crystal, symmetry, case, theory, remark, E_step per unit length (extrapolated to L → ∞ from terrace widths L = 4.4–13.3 Å) [meV/Å]
Ir, "Fm-3m, cubic", "step running along the [1-12] direction on the (110) facet, unreconstructed, one layer high", LDA on rescaled PBEsol geometries, the same calculation in r2SCAN+rVV10 missed its lab check; not converged with the slab's thickness or the k-mesh, 49.6